Computed values

[r²SCAN ΔSCF on r²SCAN+rVV10 geometries] bare TiN(100) surface, surface N atom (bonded to 5 Ti, and to W of the adsorbate; level with the adsorbate-free surface's top heavy atom) beside intact adsorbed WCl5, adsorbed at a surface density of 0.86 × 10¹⁴ per cm² (remark: its lab check passed, but had no case like this): core-level N 1s binding energy (from the Fermi level, calibrated to one measured line) = 397.78 eV, core-level N 1s binding-energy shift (relative to the substrate's own line) = 0.56 eV, initial-state part of the N 1s shift (relative to the substrate's own line) = 0.60 eV, final-state (screening) part of the N 1s shift (relative to the substrate's own line) = -0.04 eV
[r²SCAN ΔSCF on r²SCAN+rVV10 geometries] GaN(10-10) with one NH2 adsorbed at each top-layer Ga site and one H at each top-layer N site, surface N atom (bonded to 2 H, and to C of the adsorbate; accepting an H bond from N, donating an H bond to N; 0.9 Å above the adsorbate-free surface's top heavy atom) beside reacted CO (turned into CH2NO (with NH2 from the slab, on Ga)), adsorbed at a surface density of 1.01 × 10¹⁴ per cm² (remark: its lab check passed, but had no case like this; other products may be lower): core-level N 1s binding energy (from the vacuum level of the adsorbate-free surface, calibrated to one measured line) = 403.69 eV, core-level N 1s binding-energy shift (relative to the substrate's own line) = 2.62 eV, initial-state part of the N 1s shift (relative to the substrate's own line) = 0.88 eV, final-state (screening) part of the N 1s shift (relative to the substrate's own line) = 1.74 eV
[RPBE ΔSCF on r²SCAN+rVV10 geometries] bare Ir(111), N atom (bonded to 2 C and Si; one of 2 alike) of intact adsorbed SiH2(NEt2)2, coverage 0.63 per nm² (remark: its lab check passed, but had no case like this; at best metastable, as a reacted form is lower): core-level N 1s binding energy (from the Fermi level, calibrated to one measured line) = 398.03 eV
[HSE06 ΔSCF on r²SCAN+rVV10 geometries] amorphous Al2O3 with 7.2 OH per nm², N atom (bonded to 2 C and Zr; accepting an H bond from O) of intact adsorbed ZrCp(NMe2)3, coverage 0.45 per nm² (remark: its lab check passed, but had no case like this; one small patch, and a learned potential made the glass; the surface is metastable, as it has a lower form; at best metastable, as a reacted form is lower; a bond of the surface opens): core-level N 1s binding energy (from the vacuum level of the adsorbate-free surface, calibrated to one measured line) = 403.08 eV
[PBEsol ΔSCF on r²SCAN+rVV10 geometries] clean anatase TiO2(101) surface, N atom (in C2H6N; bonded to 2 C, and to Ti of the surface; one of 2 alike) of the adsorbed product of the step Hf(NMe2)3* → Hf(NMe2)2* + NMe2* (earlier: Hf(NMe2)4 dissociates at its bond to NMe2), adsorbed at a surface density of 0.86 × 10¹⁴ per cm² (remark: its lab check passed, but had no case like this; the product may have lower forms): core-level N 1s binding energy (from the vacuum level of the adsorbate-free surface, calibrated to one measured line) = 403.40 eV
[r²SCAN ΔSCF] amorphous layers of HfO2 and SiO2 between TiN(001) contacts with 1.7 × 10¹⁴ cm⁻² of additional oxygen, added N atom (bonded to 1 Si at 1.67 Å and 1 Ti at 1.72 Å with an angle of 157°; 2.1 Å into the amorphous SiO2 from the electrode's outer plane) at N on O's site (2.1 Å into the amorphous SiO2 from the electrode's outer plane) in a stack (remark: atoms' shifts narrowly missed their lab check; one small model of the interface; the stack has a lower, rebuilt form): core-level N 1s binding energy (from the Fermi level, calibrated to one measured line) = 395.23 eV, core-level N 1s binding-energy shift (relative to the mean line inside the electrode without the defect) = -1.95 eV
[HSE06 ΔSCF on r²SCAN+rVV10 geometries] hydroxyl-terminated monoclinic HfO2 (-111) (terminal OH: 2.3 nm⁻², bridging OH: 2.3 nm⁻², H2O: 2.3 nm⁻²), N atom (in C8H24N4Ta; bonded to 2 C and Ta, and to Hf of the surface) of the adsorbed product of the step O-H* + Ta(NMe2)5 → O-Ta(NMe2)4* + HNMe2, adsorbed at a surface density of 0.76 × 10¹⁴ per cm² (remark: its lab check passed, but had no case like this; the product may have lower forms): core-level N 1s binding energy (from the vacuum level of the adsorbate-free surface, calibrated to one measured line) = 402.52 eV
[r²SCAN ΔSCF on r²SCAN+rVV10 geometries] bare GaAs(110) surface, N atom (bonded to 2 C and Si) of intact adsorbed SiMe2(NMe2)2, adsorbed at a surface density of 0.74 × 10¹⁴ per cm² (remark: its lab check passed, but had no case like this): core-level N 1s binding energy (from the vacuum level of the adsorbate-free surface, calibrated to one measured line) = 403.83 eV
[r²SCAN ΔSCF on r²SCAN+rVV10 geometries] Cu(100) (clean surface), N atom (in C6H18N3Sn; bonded to 2 C and Sn, and to Cu of the surface) of reacted Sn(NMe2)4 (split into C6H18N3Sn (on Cu) and C2H6N (on Cu)), adsorbed at a surface density of 0.99 × 10¹⁴ per cm² (remark: its lab check passed, but had no case like this; other products may be lower): core-level N 1s binding energy (from the Fermi level, calibrated to one measured line) = 398.02 eV
[PBEsol ΔSCF on r²SCAN geometries] ZrO2 (monoclinic, (010) orientation) between TiN(001) electrode layers, N atom (bonded to 5 Ti at 2.03 to 2.20 Å; 2.9 Å from the defect's centre; in the electrode's outer plane) at O on N's site (in the electrode's outer plane) in a stack (remark: atoms' shifts narrowly missed their lab check; one small model of the interface; the stack has a lower, rebuilt form; the stack's own moments are left out): core-level N 1s binding energy (from the Fermi level, calibrated to one measured line) = 396.79 eV, core-level N 1s binding-energy shift (relative to the mean line inside the electrode without the defect) = -0.47 eV, initial-state part of the N 1s shift (relative to the mean line inside the electrode without the defect) = -0.42 eV, final-state (screening) part of the N 1s shift (relative to the mean line inside the electrode without the defect) = -0.05 eV
[HSE06 ΔSCF on r²SCAN+rVV10 geometries] hydroxylated w-ZnO(0001) with a bridging OH coverage of 5.6 nm⁻², N atom (bonded to 2 C and Hf; one of 2 alike) of intact adsorbed HfCp(NMe2)3, adsorbed at a surface density of 0.92 × 10¹⁴ per cm² (remark: its lab check passed, but had no case like this; the slab has an unscreened polarization field; partly dissociated, with a bond stretched by over 18%; the slab's own field lowers the top's lines by roughly 0.2 eV against the substrate's; a bond of the surface opens): core-level N 1s binding energy (from the vacuum level of the adsorbate-free surface, calibrated to one measured line) = 399.84 eV
[PBEsol ΔSCF on r²SCAN geometries] amorphous Al2O3 between TiN(001) electrodes, N atom (bonded to 6 Ti at 2.10 to 2.12 Å; 3.0 Å from the defect's centre; 2.1 Å into the electrode from the electrode's other outer plane) at O on N's site (4.2 Å into the electrode from the electrode's outer plane) in a stack (remark: atoms' shifts narrowly missed their lab check; one small model of the interface; the stack has a lower, rebuilt form): core-level N 1s binding energy (from the Fermi level, calibrated to one measured line) = 397.55 eV, core-level N 1s binding-energy shift (relative to the mean line inside the electrode without the defect) = 0.19 eV, initial-state part of the N 1s shift (relative to the mean line inside the electrode without the defect) = 0.12 eV, final-state (screening) part of the N 1s shift (relative to the mean line inside the electrode without the defect) = 0.07 eV
[PBEsol ΔSCF on HSE06 geometries] nitrided SiO2 on the polar faces of 4H-SiC, N atom (bonded to 1 H at 1.03 Å and 3 Si at 1.91 to 1.95 Å; bonded to the added H; 0.8 Å into the 4H-SiC from the interface at the C face (000-1) of 4H-SiC) at interstitial H (charge +1; 0.2 Å into the amorphous SiO2 from the interface at the C face (000-1) of 4H-SiC) in a stack (remark: atoms' shifts narrowly missed their lab check; one small model of the interface): core-level N 1s binding energy (from the valence band maximum of 4H-SiC, calibrated to one measured line) = 399.56 eV
[HSE06 ΔSCF on r²SCAN+rVV10 geometries] adsorbate-free β-Si3N4(10-10), surface N atom (bonded to 4 Si; 1.9 Å below the adsorbate-free surface's top heavy atom; one of 2 alike) beside reacted AlCl3 (split into AlCl (on N) and 2 × Cl (on Si)), adsorbed at a surface density of 0.76 × 10¹⁴ per cm² (remark: its lab check passed, but had no case like this; other products may be lower): core-level N 1s binding energy (from the vacuum level of the adsorbate-free surface, calibrated to one measured line) = 403.99 eV, core-level N 1s binding-energy shift (relative to the substrate's own line) = 0.40 eV
[HSE06 ΔSCF on r²SCAN+rVV10 geometries] a-SiO2 with F coverage of 4.1 nm⁻², N atom (bonded to 2 C and Mo, and to Si of the surface) of intact adsorbed Mo(NtBu)2(NMe2)2, adsorbed at a surface density of 0.69 × 10¹⁴ per cm² (remark: its lab check passed, but had no case like this; one small patch, and a learned potential made the glass; the surface is metastable, as it has a lower form): core-level N 1s binding energy (from the vacuum level of the adsorbate-free surface, calibrated to one measured line) = 405.05 eV
[r²SCAN ΔSCF on r²SCAN+rVV10 geometries] Al(111) (clean surface), N atom (bonded to 2 C and Sn; one of 2 alike) of intact adsorbed Sn(NMe2)4, adsorbed at a surface density of 0.91 × 10¹⁴ per cm² (remark: its lab check passed, but had no case like this; partly dissociated, with a bond stretched by over 18%; at best metastable, as a reacted form is lower; a charge-transfer final state, so the main line may lie higher): core-level N 1s binding energy (from the Fermi level, calibrated to one measured line) = 397.64 eV